Simulation summary

non-crystalline InGaZnO4, O atom (bonded to 3 In; 3.21 Å from the defect) at an O vacancy holding one H (charge -1; as H on metal; the missing O was bonded to 3 In and 1 Zn; nearest metals Zn at 1.6 Å, In at 2.0 Å, In at 2.3 Å, In at 2.5 Å and Ga at 3.6 Å) by r²SCAN (remark: such values missed their lab check; a learned potential made the glass; metals trap two of the electrons, and in HSE06 such forms are almost never as stable as charge +1) → ¹⁷O C_Q 4.91 MHz, EFG asymmetry parameter η 0.31